Computed values

Calculations on Al₂IrZr₆ (space group #189) with DFT (r2SCAN) yield a DOS(E_F) of 1.14 per eV per atom. With DFT (r2SCAN), we obtain for B₂Ca₂Pt₇Sr (space group #166) a DOS(E_F) of 0.20 per eV per atom. With DFT (r2SCAN), we obtain for Al₈Mn₄U (space group #139) a DOS(E_F) of 0.44 per eV per atom. Calculations on Sr5Ca5Mg2 (space group C2/m) with DFT (r2SCAN) yield a DOS(E_F) of 1.15 per eV per atom.